DFT results

| Crystal | Space group | System | Theory | Result |
|---|---|---|---|---|
| ordered AlP$_{0.75}$As$_{0.25}$ | #160 | (11-20) surface, t$_{film}$ = 7.8 Å | HSE06 | IP 6.13 eV |
| VWN$_2$ | #44 | Mn-on-vanadium substitution, 1 out of 8 | r2SCAN | cell length a 2.820 Å; b-axis length 5.497 Å; c-axis lattice parameter 4.863 Å; doped-site bond distance d$_{avg}$, averaged over the 6 nearest neighbours 2.199 Å; relative change in volume per atom 0.618 % |
| ordered KCl$_{0.5}$Br$_{0.5}$ | #166 | (10-10) surface, t$_{film}$ = 7.6 Å | HSE06@PBE | IP 6.00 eV |
| PbSnS$_2$ | #38 | neutral Sn-on-S antisite (5-fold site), 24-atom cell, chemical potentials of the pure elements | rVV10 | defect formation enthalpy ΔH$_f$ 2.70 eV |